Crystal & Symmetry & Case & Functional & Remark & Engineering shear strain at the peak stress [%] \\
\hline
diindium trioxide (In$_2$O$_3$) & Ia-3, no. 206 & bixbyite-type structure, in shear on (011) along [1-11], other stresses relaxed & GGA-PBEsol & not checked against measurements; earlier instabilities weren't tested & 24.5 \\